Compound  Space group  Functional  Result
Cd5OS4  No. 119  r2SCAN  mean Bader charge (Cd) 0.99 e; mean Bader charge (O) -1.20 e; mean Bader charge (S) -0.94 e
TiCrLaBaO6  No. 216  r2SCAN+U  mean Bader charge (Ba) 1.56 e; mean Bader charge (La) 2.18 e; mean Bader charge (Cr) 1.88 e; mean Bader charge (Ti) 2.35 e; mean Bader charge (O) -1.33 e
BiMn(AsO4)2  I-4m2  r2SCAN+U  mean Bader charge (Bi) 2.33 e; mean Bader charge (Mn) 1.72 e; mean Bader charge (As) 2.79 e; mean Bader charge (O) -1.20 e
Co7U3B2  No. 194  r2SCAN  mean Bader charge (U) 1.06 e; mean Bader charge (Co) -0.34 e; mean Bader charge (B) -0.42 e
In2Ca3Cl8  No. 12  r2SCAN+rVV10  mean Bader charge (Ca) 1.59 e; mean Bader charge (In) 0.83 e; mean Bader charge (Cl) -0.80 e
Ti3Mn2Ga6  Pmmn  r2SCAN  mean Bader charge (Ti) 1.23 e; mean Bader charge (Mn) 0.12 e; mean Bader charge (Ga) -0.66 e
Sn3AuPd5  No. 193  r2SCAN  mean Bader charge (Pd) -0.38 e; mean Bader charge (Au) -0.28 e; mean Bader charge (Sn) 0.73 e
RhCaB4  No. 65  r2SCAN  mean Bader charge (Ca) 1.39 e; mean Bader charge (Rh) -0.06 e; mean Bader charge (B) -0.33 e